First-principles data

tetragonal YNiAl5 (P4/mmm, tetragonal) / PBEsol / formation energy -0.47 eV per atom